Calculated properties

With r2SCAN+rVV10, we obtain for a free-standing (110) slab of cubic (Fm-3m) ZrO2 with 3 cation layers (bare, held to its symmetry) (remark: the same calculation in HSE06 missed its lab check; keeps its phase only while its symmetry is held; the k-mesh can miss a band edge) an IE from the bulk valence band edge (two-face mean) of 5.60 eV.
Calculations on a freestanding (-101)-oriented monoclinic HfO2 (P21/c) thin film with a thickness of 8 cation layers (with 3 H2O taken up on each face per 35 Å² cell) with r2SCAN+rVV10 (remark: not checked against measurements; sensitive to the arrangement of H; the k-mesh can miss a band edge) yield an ionisation energy I measured to the upper of the slab's two vacuum levels of 6.41 eV, a depth of the valence band maximum below the lower of the two surface vacuum levels of 6.34 eV, an electron affinity Eea of the termination with the higher vacuum energy of 1.74 eV, an electron affinity relative to the lower of the film's two vacuum levels of 1.67 eV and a theoretical energy band gap (counting any surface states) of 4.7 eV.